Computed values

formula; space group; method; Re(ε) at 633 nm; imaginary part of the relative permittivity at 633 nm
Zn4Ga2Al; R-3m; r2SCAN; -49; 27